Simulation summary

- Pt2AuCu (P4/mmm): PET-OMat-S (machine-learned potential) lowest optical phonon at the zone centre (negative if imaginary) 86.53 cm⁻¹
- WSi3C4 (Amm2), -4.5% biaxial strain in the (001) plane, other dimensions held: DFT-r2SCAN mean distance to the nearest neighbour 1.844 Å, shortest distance from Si to its first shell of neighbours 1.816 Å, longest distance from Si to its first shell of neighbours 1.899 Å